{"compound": "Ag2HgGeTe2Se2", "space_group": "C2", "system": "Te vacancy", "method": "DD-RSH-CAM", "remark": "further charges may be stable", "E(+2/0) - E_VBM [eV]": 0.28, "E_CBM - E(+2/0) [eV]": 0.42}
{"compound": "Pb0.891Mg0.109S", "space_group": "No. 225", "system": "random alloy", "method": "r2SCAN+rVV10", "mixing enthalpy [meV atom⁻¹]": 25.3, "regular-solution coefficient of the mixing energy [eV per shared site]": 0.521, "calculated density [g/cm3]": 7.17, "(V − V_Vegard)/V_Vegard [%]": 1.0}
{"compound": "CdAl4Sb4S", "space_group": "No. 160", "system": "Mg(Al) defect, 3a site (0, 0, 0.39), most favorable growth conditions for the defect", "method": "r2SCAN+rVV10 with HSE06 band edges", "remark": "further charges may be stable", "E_form at the VBM (q = 0) [eV]": 1.89, "E_form at the VBM (q = -1) [eV]": 1.99}
{"compound": "Ba2CaPd3O6", "space_group": "Fmmm", "system": "neutral O vacancy, site 32p at 0.19 0.12 0.4, O-rich", "method": "DFT-r2SCAN", "defect formation energy [eV]": 3.11}